Simulation summary

formula  space group  functional  result
KLi₂TlF₆  R3  r2SCAN + spin-orbit coupling  valence spin splitting 3 meV; conduction spin splitting 0.00 meV
BaAg₈S₅  P2₁/m  r2SCAN + spin-orbit coupling  valence spin splitting 0.00 meV; valence spin splitting coefficient α 0.00 eV Å; conduction spin splitting 0.00 meV; conduction spin splitting coefficient α 0.00 eV Å
BiGaO3  Pcca  r2SCAN + spin-orbit coupling  valence spin splitting 0.00 meV; valence spin splitting coefficient α 0.00 eV Å; conduction spin splitting 0.00 meV; conduction spin splitting coefficient α 0.00 eV Å
KAcS₂  R-3m  r2SCAN + spin-orbit coupling  valence spin splitting 0.00 meV; valence spin splitting coefficient α 0.00 eV Å; conduction spin splitting 0.00 meV; conduction spin splitting coefficient α 0.00 eV Å